Compound; Symmetry; Functional; Volume [Å³ per atom]
CaRuO2Se; P4/mmm, no. 123; PET-OMat-S (machine-learned potential); 16.3